Calculated properties

r²SCAN+rVV10 run on bare Ru(0001), reaction Ru(EtCp)(dmpd) → C14H19Ru* + H* (by C-H scission; Ru(EtCp)(dmpd) = (2,4-dimethylpentadienyl)(ethylcyclopentadienyl)ruthenium) at a full inhibitor layer of trimethoxy(propyl)silane (bound by Si(nPr)(OMe)3 → SiC6H15O3* + ½ H2; 1.9 per nm²), 1.57 nm² cell (remark: an unconfirmed saddle) finished: Bader charge of the reacting Ru atom at the transition state = 0.05 e, Bader charge of the reacting C atom at the transition state = -0.14 e, Bader charge of the reacting H atom at the transition state = -0.16 e